First-principles data

Calculations on gaseous WF3(NH2) (name: amidotrifluorotungsten) with binary-encounter-Bethe (BEB) theory on G0W0 levels//ωB97X-D3(BJ) (remark: not checked against measurements) yield a Maxwellian electron-impact ionization rate coefficient at Te = 2 eV of 3e-16 m³/s, a Maxwellian electron-impact ionization rate coefficient at Te = 3 eV of 2.1e-15 m³/s, a Maxwellian electron-impact ionization rate coefficient at Te = 5 eV of 1.2e-14 m³/s and a Maxwellian electron-impact ionization rate coefficient at Te = 10 eV of 6.6e-14 m³/s. With r2SCAN + defect scattering theory, we obtain for the (C_i–V_Al) defect complex in cubic Al-Zr compound Al3Zr (#221) (remark: not checked against measurements) a dilute-limit defect resistivity per at.% of 13.1 μΩ cm per at.%.